| Compound | Case | Theory | Remark | log10(R_Mo(110)/R_SiO2) for uptake at 150 °C | log10(R_Mo(110)/R_SiO2) for uptake at 250 °C | log10(R_Mo(110)/R_SiO2) for uptake at 350 °C |
|---|---|---|---|---|---|---|
| clean Mo(110) surface versus an a-SiO2 surface with 4.1 OH groups per nm² | initial uptake of Mo(CO)6 after the inhibitor acetylacetone (enol) (100 Pa; a layer with a one-molecule gap in each cell wherever it stays), precursor supplied at 10 Pa | transition-state theory on optB88-vdW//r2SCAN+rVV10 (no better than guessing on published processes) | r2SCAN+rVV10 missed its lab check on sticking probabilities; first steps on ideal surfaces, not a film's selectivity; one patch of a glass that a learned potential made; the slab has a lower form; this approach missed its lab check on selectivity; uptake on Mo(110) is rough | 7.1 | 6.1 | 4.8 |